First-principles data

| Crystal | Space group | Case | Functional | Remark | Result |
|---|---|---|---|---|---|
| [Cu(NH₂OH)(H₂O)₃]⁺(aq) ⇌ [Cu(NH₂OH)(OH)](aq) + 2 H₂O + H⁺(aq) | - | ligand, in any protonation state: hydroxylamine | ωB97M-V/C-PCM//B3LYP-D4 with no outer waters and a literature proton hydration energy | the same calculation in ωB97M-V/SMD missed its lab check | pKa (25 °C) 7.0 |
| aqueous cleavage of the Si-O bond of Si(OH)2-O in the ring Si(OH)2O(Si(OH)2O)2 (a cluster model of strained SiO2) by HF2⁻ | - | 3 further explicit waters, etchant at 1 mol/L, associative path | PBE0-D3(BJ)/SMD//B3LYP-D4 | this method missed its lab check; the change with temperature is unreliable | log10 of the pseudo-first-order Eyring rate constant per bond in s⁻¹ at 80 °C and 1 mol/L etchant 4.8 |
| a-SiO₂ with an areal fluorine density of 4.1×10¹⁴ cm⁻² | - | etch step (*O)2SiF2 + Cl(g) → (*O)SiClF2 + *O• (Cl• breaking the Si-O back bond, from the Si side; once the site has reacted with 1 HF), at a site where one Si atom starts bonded to F at 1.56, F at 1.57, O at 1.60, O at 1.60 Å, 1.45 nm² cell | transition-state theory on rev-vdW-DF2//r²SCAN+rVV10 | r2SCAN+rVV10 missed its lab check on barriers; one patch of a glass that a learned potential made; one site of one small amorphous model; semilocal DFT tends to lower or remove radicals' barriers; the surface is metastable, as it has a lower form | log10 of the rate coefficient in s⁻¹ for crossing the activation barrier from the adsorbed state, 25 °C -6.4; log10 of the rate coefficient in s⁻¹ for crossing the activation barrier from the adsorbed state, 250 °C 1.5; log10 of the rate coefficient in s⁻¹ for crossing the activation barrier from the adsorbed state, 600 °C 5.7 |
| He + Pt system (two neutral atoms in free space) | - | lowest electronic state found, head-on collision, by centre-of-mass energy | scalar-relativistic ωB97M-V | not checked against measurements; lacks spin-orbit coupling, which matters here | r_min at 1 eV 1.470 angstrom; r_min at 3 eV 1.289 angstrom; r_min at 10 eV 1.083 angstrom; r_min at 30 eV 0.884 angstrom; r_min at 100 eV 0.661 angstrom |
| HZO | Pc | Ti on the Hf site, polar orthorhombic phase, Hf and Zr in alternate (001) planes, charge +2, spin 1, about C1 symmetry, nucleus: Hf with 7 O at 2.11 to 2.22 Å, 3.28 Å from the atom with the most spin | hybrid DFT (HSE06) | hardly checked against measurements for such a metal; a lower, rearranged state exists; the isotropic part lacks core polarization | principal component of A(¹⁷⁷Hf) with the smallest absolute value -6.79 MHz; ¹⁷⁷Hf HFC principal value Aii (second largest in magnitude) -7.03 MHz; largest-magnitude principal value of the ¹⁷⁷Hf hyperfine tensor -7.71 MHz |
| c-Ge (Fd-3m) containing 1.4×10²¹ B atoms per cm³ on lattice sites (3.12 at.%) | - | periodic array of neutral dopants, at the undoped r2SCAN lattice, no spin-orbit coupling, conduction band edge taken at L | TASK on r²SCAN geometries | not checked against measurements | hole Fermi energy measured down from the top of the valence band 0.532 eV; εc − εF 1.238 eV |
| gas-phase reaction Al(CH3)2Cl → Al(CH3)2 + Cl | - | - | a collision-limit estimate on ωB97M(2)//PBE0-D3(BJ) with Lindemann falloff | not checked against measurements | log10(k_max / s⁻¹) at 300 °C in 100 Pa N₂, with k_max an upper bound on the rate constant -30.6 |
| unmodified tungsten (110) | - | ordered monolayer of the amine C6H7N (R-NH2 → RNH2*, R = phenyl), 4.72 molecules per nm², 2 per cell | rev-vdW-DF2 | - | average number of bonds to the surface 1 per molecule; mean d(N_mol–W_surf) 2.39 angstrom |